Calculated properties

H2 adsorbed on α-cristobalite SiO2(101) with 4.9 F per nm², coverage 0.61 per nm², intact
functional: r²SCAN+rVV10
energy cost of deforming the surface to its adsorbed geometry: 0.00 eV
adsorbate strain energy (distortion/interaction analysis): 0.00 eV
ΔE_int of the deformed adsorbate and slab: -0.07 eV
nonlocal dispersion contribution to the adsorption energy: -0.04 eV
ΔZPE of adsorption: 0.04 eV
top harmonic vibrational wavenumber of the adsorbate: 4409 1/cm